Computed values

Q³ α-cristobalite SiO₂(101) surface (4.9 SiOH nm⁻²), band of the bend of OH bonded to Si (the 2nd highest in wavenumber of 3 such; one mode per cell) at the reacting site before the step Mg-O-H* + HfCl4 → Mg-O-HfCl3* + HCl (earlier: MgCp2 binds at O-H and loses Cp as CpH, then H2O replaces the grafted group's Cp with OH, releasing CpH), 1.6 nm² cell / rev-vdW-DF2 (remark: not checked against measurements; other bonds also changed, which the equation doesn't show) / infrared intensity (per cell, field normal to the surface) 12 km/mol